{"formula": "reaction CH₃C(O)CHC(CH₂)O* + O* → CH₂C(O)CHC(CH₂)O* + OH* on the Ir(100) surface", "xc": "RPBE//rev-vdW-DF2", "ETS − EIS, with the reactants adsorbed separately as the initial state [eV]": 0.77}
{"formula": "elementary step Al(CH₃CH(CH₂)CH₃)2(a) + CuCl(a) → Al(CH₃CH(CH₂)CH₃)2Cl(a) + Cu(a) on Al/Cu-terminated η2-CuAl (001) (axes b < c < a)", "xc": "RPBE//rev-vdW-DF2", "ETS − EIS, with the reactants adsorbed separately as the initial state [eV]": 0.34}
{"formula": "reaction ZrHCp2Cl* + H* → ZrCp2Cl* + H2* on Al-terminated D023-ZrAl3(110)", "xc": "r²SCAN+rVV10//rev-vdW-DF2", "remark": "the same calculation in rev-vdW-DF2 missed its lab check", "ETS − EIS, with the reactants adsorbed separately as the initial state [eV]": 1.26}
{"formula": "the reaction CH2C(O)CHCHCHC* + O* → CH2C(O)CCHCHC* + OH* on Pt(111)", "xc": "rev-vdW-DF2", "remark": "this method missed its lab check", "ETS − EIS, with the reactants adsorbed separately as the initial state [eV]": 1.17}